Formula; Symmetry; Method; Remark; Result
TiC(001) (rock salt type) with a Ba(110) overlayer; -; r2SCAN+rVV10; -; "work of separation 1.46 J/m²; work of adhesion (capped at twice the metal surface energy) 0.798 J/m²; equilibrium wetting angle θeq 0 °; interfacial spacing d 2.66 Å"
cubic HfMoTc₂; Fm-3m; DFT-r2SCAN; -; "ρ_calc 12.24 g/cm3; formation energy with respect to competing phases -12 meV/atom; cohesive energy per atom 6.45 eV per atom; D(EF) 0.35 per eV per atom"
LaZn(110) (Pm-3m)/AlP(110) (F-43m) junction; -; r2SCAN+rVV10; -; "shortest distance across the interface 2.63 Å; interface dipole -1.27 eV"
monolayer MoTe2 on TiSe2; -; r2SCAN+rVV10 with HSE06 band edges; this method failed a lab check: a barrier's change between two contacts, against spectra; "Schottky barrier to the conduction band 1.37 eV; Schottky barrier to the valence band 0.0108 eV"